{"formula": "amorphous In-Zn-O with In:Zn = 2:1", "case": "In atom (bonded to 6 O at 2.11 to 2.55 Å), defect-free quenched configuration #2", "xc": "r2SCAN with semicore states", "remark": "such values missed their lab check, which had only other elements; a learned potential made the glass; the sign means little, as η is near 1", "C_Q(¹¹⁵In) [MHz]": 223}